According to HSE, Cd3ZnTe4 (space group R3m) has a calculated band gap of 1.57 eV.